Formula; System; Method; Remark; Result
Al_Ga near the a-HfO2/a-InGaZnO4 interface; 2.9 Å from interface 1 on the amorphous InGaZnO4 side; HISS; "one site in one model; a metastable level in HSE06; the same calculation in HSE06 missed its lab check"; transition level above valence band of amorphous InGaZnO4 (+1/0) 1.33 eV
N_O near the a-SiO2/a-InGaZnO4 interface; a-InGaZnO4 side, 3.0 Å from interface 1, local coordination 1 Ga + 1 In + 2 Zn; TASK; "one site in one model; a metastable level in HSE06; the glass itself may hold the carrier; not converged with the cell's size; the same calculation in HSE06 missed its lab check"; transition level above valence band of amorphous InGaZnO4 (0/-1) 0.94 eV
substitutional N on an O site with added H near the amorphous Al2O3/amorphous InGaZnO4 interface; 2.7 Å from interface 2 on the amorphous InGaZnO4 side; r2SCAN; "one site in one model; the glass itself may hold the carrier; the passivant doesn't stay bonded at the defect; a nearby site is lower; a lower state of another sort isn't counted; includes a wider rearrangement of the stack; an unsure charge correction; its depth differs with its charge; the same calculation in HSE06 missed its lab check"; transition level above valence band of amorphous InGaZnO4 (+6/+3) 0.70 eV